DFT results

According to PBEsol, ScInN2 (space group P4/mmm) has a frequency of the lowest Γ-point optical mode (negative values denote imaginary frequencies) of 150.3 cm-1. According to PET-MAD-S 1.6 (machine-learned potential), MgRuP2 (space group R3m) has a frequency of the lowest Γ-point optical mode (negative values denote imaginary frequencies) of 98.16 cm-1. At the PBEsol level, InLiO (space group P4/mmm) (+4.5% biaxial strain in the (110) plane, other dimensions held) shows a frequency of the lowest Γ-point optical mode (negative values denote imaginary frequencies) of 81.95 cm-1. At the rVV10 level, trigonal Ge$_2$Sc$_2$Te$_5$ (space group P$\bar{3}$m1) (ε$_{biax}$ = -2% in the (0001) plane) shows a frequency of the lowest Γ-point optical mode (negative values denote imaginary frequencies) of 30.25 cm-1. At the PBEsol level, SiSn (space group Fmmm) (-1.2% biaxial strain in the (010) plane) shows a frequency of the lowest Γ-point optical mode (negative values denote imaginary frequencies) of 62.44 cm-1. According to PET-MAD-S 1.6 (machine-learned potential), cuprite (Cu$_2$O) has a frequency of the lowest Γ-point optical mode (negative values denote imaginary frequencies) of 65.30 cm-1. At the PBE level, cubic O$_3$W (uniaxial strain ∥ [001]: +1%) shows a frequency of the lowest Γ-point optical mode (negative values denote imaginary frequencies) of -350.4 cm-1. According to SevenNet-0+D3(BJ) (machine-learned potential), orthorhombic Hf$_2$MgO$_5$ (space group Cmcm) has a frequency of the lowest Γ-point optical mode (negative values denote imaginary frequencies) of 64.13 cm-1. According to r2SCAN, wurtzite InSb (space group P6$_3$mc) (ε$_{biax}$ = -2% in the (0001) plane) has a frequency of the lowest Γ-point optical mode (negative values denote imaginary frequencies) of 30.05 cm-1. At the SevenNet-0 (machine-learned potential) level, VZrCN (space group P3m1) shows a frequency of the lowest Γ-point optical mode (negative values denote imaginary frequencies) of 98.45 cm-1. At the PBE level, In2SbP (space group P-4m2) shows a frequency of the lowest Γ-point optical mode (negative values denote imaginary frequencies) of 48.83 cm-1. According to PET-MAD-S 1.6 (machine-learned potential), MoNbSi4 (space group Amm2) (remark: doubtful: it relaxed to a cell whose proportions differ from the given one's by over 8%) has a frequency of the lowest Γ-point optical mode (negative values denote imaginary frequencies) of 136.7 cm-1. According to LDA, orthorhombic Ge$_5$Si (space group Imm2) (ε$_{biax}$ = +0.75% in the (001) plane) has a frequency of the lowest Γ-point optical mode (negative values denote imaginary frequencies) of 82.96 cm-1. According to PBE, rhombohedral ordered PbSe$_{0.5}$Te$_{0.5}$ (space group R$\bar{3}$m) ((0001) in-plane biaxial strain of +1%, no out-of-plane cell relaxation) has a frequency of the lowest Γ-point optical mode (negative values denote imaginary frequencies) of -28.21 cm-1. At the Stillinger-Weber (force field) level, tetragonal CdHg$_2$Te$_4$Zn (space group P$\bar{4}$2m) (uniaxially strained by +3% along [001], zero transverse strain) shows a frequency of the lowest Γ-point optical mode (negative values denote imaginary frequencies) of 55.84 cm-1. At the SevenNet-0 (machine-learned potential) level, tetragonal AgNaO (space group P4/mmm) shows a frequency of the lowest Γ-point optical mode (negative values denote imaginary frequencies) of 134.9 cm-1.